Calculated properties

formula; symmetry; system; theory; result
Pt₂PdSb₂; R3̄m; +1% strain applied along the [11̄00] axis; optB86b-vdW; density of states within about 0.2 eV of the Fermi level 0.373 states/eV per atom
Cd₃SnSe₂Te₂; R3m; -; HSE; density of states within about 0.2 eV of the Fermi level 0.112 states/eV per atom
Ru₂WTa₂; I4mm; at the lattice parameters of Ta₂WMo₂; optB88-vdW; density of states within about 0.2 eV of the Fermi level 1.432 states/eV per atom
NiVC; P6̄2m; -; LDA (VWN); "density of states within about 0.2 eV of the Fermi level 0.893 states/eV per atom; largest spin moment on one atom 0.000 μB"
Ta3W; Cmcm; -; r²SCAN; density of states within about 0.2 eV of the Fermi level 0.976 states/eV per atom
Fe₂Si; P3̄m1; (0001) biaxial strain, ε = -0.5%; TM; "density of states within about 0.2 eV of the Fermi level 0.444 states/eV per atom; spin polarisation near the Fermi level 84.71 %; largest spin moment on one atom 2.573 μB; energy relative to the unstrained cell 1.014 meV/atom; mean in-plane stress, positive in tension -2.984 GPa"
Rh₂Cd; Fd3̄m; -; vdW-DF-cx; density of states within about 0.2 eV of the Fermi level 1.231 states/eV per atom
SnY₆SiC₂; Fm3̄m; -; HSE; "density of states within about 0.2 eV of the Fermi level 0.373 states/eV per atom; shear modulus (Hill average) 70.87 GPa; Young's modulus (Hill average) 168.1 GPa; elastic constant C11 200.8 GPa; elastic constant C12 33.24 GPa; elastic constant C44 63.36 GPa"
Hf₂N; I4₁/amd; -; MS2; density of states within about 0.2 eV of the Fermi level 0.426 states/eV per atom
Zn2NiSi; P63/mmc; -; r²SCAN; density of states within about 0.2 eV of the Fermi level 0.277 states/eV per atom
Ti₄C₂SnP; P6̄m2; -; r²SCAN; density of states within about 0.2 eV of the Fermi level 0.320 states/eV per atom
NbIr; P4/mmm; +1.6% biaxial strain in the (110) plane, other dimensions held; HSE; "density of states within about 0.2 eV of the Fermi level 0.696 states/eV per atom; mean Fermi velocity 7.114 10⁵ m/s; energy relative to the unstrained cell 15.94 meV/atom; mean in-plane stress, positive in tension 9.709 GPa"